Calculations on the band of the bend of OH bonded to Si (one mode per cell) at the reacting site before the step O-H* + (O)2HfCl2* → (O)3HfCl* + HCl (earlier: HfCl4 binds at O-H and loses Cl as HCl, then the grafted group loses Cl as HCl to another O-H) on amorphous SiO2 surface with 4.1 OH groups per nm² (1.5 nm² supercell) with GGA-PBEsol (remark: not checked against measurements; one small patch, and a learned potential made the glass) yield an infrared intensity (per cell, field normal to the surface) of 22 km/mol.